formula	system	theory	Mn solute magnetic moment [μB]
manganese incorporated on the ruthenium sublattice at the Σ5 (210) symmetric tilt grain boundary about [001] in CsCl-type RuAl	solute coverage of 2.51 nm⁻²	LDA	2.71